Compound; Case; Theory; Remark; E_kin(reflected Kr) [eV]; Fraction of incident energy retained by the reflected Kr [%]
CH₃-functionalized amorphous SiO₂ (4.1 Si-CH₃ per nm²); one impact of a neutral 25 eV Kr atom, incidence along the normal, b = 1.28 Å to H at height 1.7 Å above the top and b = 1.40 Å to C at height 0.8 Å above the top, aimed 0.1 Å from the highest Si atom, slab at 0 K; r2SCAN molecular dynamics; "not checked against measurements; the total energy wasn't well conserved; one trajectory, not a mean; a learned potential made the glass"; 1.39; 5.6